Formula  Symmetry  Case  Theory  Remark  Hole effective mass (harmonic mean over directions) [m₀]
orthorhombic iron diphosphide  Pnnm  on the lattice of FeAs2  DFT (PBE)  doubtful  1.613